Calculated properties

Tricarbonyl(cycloheptatriene)molybdenum adsorbed on a full inhibitor layer of pyridine (bound by pyridine → C5H4N* + ½ H2; 4.7 per nm²) on bare (110) face of tungsten (1.48 nm² supercell, gas pressure 10 Pa) was studied in transition-state theory on rev-vdW-DF2//r2SCAN+rVV10 (remark: not checked against measurements; with estimated vibrations), where its log10(equilibrium coverage) of the molecularly adsorbed species at 250 °C, as a fraction of sites and with reactions neglected equals -9.7.
Within r2SCAN+rVV10, tetrakis(dimethylamido)hafnium adsorbed on a full inhibitor layer of CF3C2H4SH (bound by CF3C2H4SH + OH* → C3H4SF3* + H2O; 3.3 per nm²) on a-HfO2 with a surface OH coverage of 6.7 per nm² (supercell area of 1.19 nm²) (remark: not checked against measurements; one patch of a glass that a learned potential made) is found to have an adsorption energy of the intact molecule, negative when bound of -0.80 eV.